Simulation summary

r2SCAN gives MnNi₃Pt₄ (Pmma) a m(Mn) of 3.87 Bohr magnetons. r2SCAN predicts that La5Mg4Al4 (I4/m) has a magnetic polarization J of 0.075 T and a P(EF) of 24 %. r2SCAN predicts that MnAl₂H₅ (I4mm) has an energy spacing of the two uppermost valence bands of 2.74 eV. r2SCAN gives CsRe3O6F10 (P-1) a number of electrons in occupied 5p states per Cs atom of 6.0, an occupied Cs 5p band center relative to the valence band maximum of -4.10 eV, a number of electrons in occupied 5d states per Re atom of 3.7, an occupied Re 5d band center relative to the valence band maximum of -4.57 eV, a number of electrons in occupied 2p states per O atom of 4.4 and an occupied O 2p band center relative to the valence band maximum of -1.90 eV. r2SCAN predicts that NbV₂ (P6₃/mmc) has a volume-normalized absorption cross section of a small nanosphere in water (400–700 nm) of 9.6 μm²/μm³ and a volume-normalized absorption cross section of a small nanosphere in water (700–1350 nm) of 2.9 μm²/μm³. r2SCAN gives TiPd₅Cu₄ (P4/mmm) a real part of the dielectric function at 633 nm of -9.9 and an imaginary permittivity ε″ at 633 nm of 25. r2SCAN predicts that Y₁₂Pd₆In (Im-3) has an average volume of yttrium atoms by Bader partitioning of 21.0 Å^3, an average volume of palladium atoms by Bader partitioning of 31.6 Å^3 and an average volume of indium atoms by Bader partitioning of 48.9 Å^3. r2SCAN predicts that cerium diphosphide (CeP₂) (Cc) has a shortest P–P distance of 2.19 angstrom and a dNN(Ce–P) of 2.91 angstrom. r2SCAN+U gives MnGe(SO4)3 (R3c) an electric field gradient Vzz at Mn of -0.24 ×10²¹ V/m², an EFG asymmetry parameter η at the Mn site of 0.00, a Mn quadrupolar coupling constant CQ (absolute value) of 1.90 MHz, a Mn NQR frequency ν_NQR (highest line) of 0.571 MHz, an electric field gradient Vzz at Ge of -1.10 ×10²¹ V/m² and an EFG asymmetry parameter η at the Ge site of 0.00. r2SCAN+U shifted to the HSE06 gap predicts that SrVF₅ (P2₁/c) has a direct absorption edge (α = 1 μm⁻¹) of 3.59 eV, a calculated optical absorption onset relative to Eg of 0.00 eV, a direct absorption edge (α = 10 μm⁻¹) of 3.62 eV, a direct optical absorption coefficient α at λ = 589 nm of 0.00 per μm and an ideal solar conversion efficiency of a 0.5 micron thick PV cell without phonon-assisted absorption of 0.6 %. r2SCAN+U predicts that CsNiGaF6 (P312) has an energy separation to the next valence band of the same spin of 0.00 eV and a splitting between the highest spin-up and highest spin-down valence states of 0.14 eV. r2SCAN gives La₈RhPt₅ (I-4) an average volume of lanthanum atoms by Bader partitioning of 23.2 Å^3, an average volume of rhodium atoms by Bader partitioning of 30.5 Å^3 and an average volume of platinum atoms by Bader partitioning of 32.8 Å^3.